Simulation summary

Task: estimate the r2SCAN meta-GGA result for Mg2Co3P [P63/mmc].
Answer: unscreened Drude plasma energy 2.50 eV, smallest principal value of unscreened ħω_p 2.36 eV, energy of the lowest-lying plasmon 17.57 eV, solar absorptance at zero transmittance 45 %, visible light transmittance of a 10 nm film 22 % and hyperbolic spectral bandwidth Δ(ħω) 0.00 eV

Q: What does r2SCAN meta-GGA give for cubic intermetallic CaPdCu₄ [F4̄3m, no. 216]?
A: The average imaginary part of the interband relative permittivity (800–2500 nm) is 45.

Task: estimate the r2SCAN meta-GGA result for monoclinic Y₆C₂OS₃ [C2/m, no. 12].
Answer: first-neighbor distance r(Y–C) 2.50 Å, first-neighbor distance r(Y–O) 2.54 Å and first-neighbor distance r(Y–S) 2.75 Å

Task: estimate the r2SCAN meta-GGA result for Sc3MgCu2 [P4/mmm].
Answer: bare plasma frequency ωpl 4.14 eV, vF,rms 4.56 ×10⁵ m/s, ρλ 13.4 ×10⁻¹⁶ Ω m², min. plasma freq. 3.66 eV, largest intraband plasma frequency 4.36 eV and ρ × λ (best axis) 12.4 ×10⁻¹⁶ Ω m²